{"formula": "a single Mg adatom at an A step (with a square microfacet) of Os(0001)", "xc": "r2SCAN+rVV10", "closest Os contact distance at the base of the step [Å]": 2.78, "Bader charge at the step's foot [e]": 1.46, "magnitude of the Hirshfeld spin moment at the step's foot [μB]": 0.00}